Simulation summary

rev-vdW-DF2 predicts that the band of the bend of SeH bonded to Hf (mixed with the torsion of OH bonded to Si; one mode per cell) at the reacting site after the step O-HfCl3* + H2Se → O-HfCl2(SeH)* + HCl (earlier: HfCl4 binds at O-H and loses Cl as HCl) on α-cristobalite SiO2(101) with 4.9 single silanols per nm² (1.6 nm² cell) (remark: such values missed their lab check in r2SCAN+rVV10; the product may have lower forms; less sure, as it couples to atoms that were held) has an ω_harm of 541 1/cm.